| compound | system | theory | remark | principal ⁸⁹Y hyperfine value (smallest in size) [MHz] | principal ⁸⁹Y hyperfine value (middle in size) [MHz] | principal ⁸⁹Y hyperfine value (largest in size) [MHz] |
|---|---|---|---|---|---|---|
| bixbyite Y$_{2}$O$_{3}$ | nitrogen–nitrogen complex ($\mathrm{N_{O}}$–$\mathrm{N_{O}}$), charge +2, spin 1, about C2 symmetry, nucleus: Y with 5 O at 2.17 to 2.28 Å and 1 N at 2.56 Å, 2.56 Å from the atom with the most spin, mean of 4 alike | hybrid DFT (HSE06) | the isotropic part lacks core polarization | -8.23 | -8.29 | -12.2 |